{"formula": "MoC", "sg": "F-43m", "case": "(110) surface, 9.9 Å film", "xc": "DFT (PBEsol)", "mean distance to the nearest neighbour [Å]": 1.979, "distance between the film's outermost nuclei [Å]": 8.525, "shortest distance between two atoms [Å]": 1.920}
{"formula": "trigonal HfSSe", "sg": "#156", "case": "2D form, 2L", "xc": "optB88-vdW", "calculated band gap [eV]": 0.76}